Simulation summary

## Pd2Te3S in P-3m1, species: S, start: crystal
r2SCAN+rVV10 results
gravimetric sulfur release capacity: 5.1 %